Simulation summary

Heusler ScPd2In / r2SCAN, from the optical spectrum / plasma frequency of the conduction electrons 5.90 eV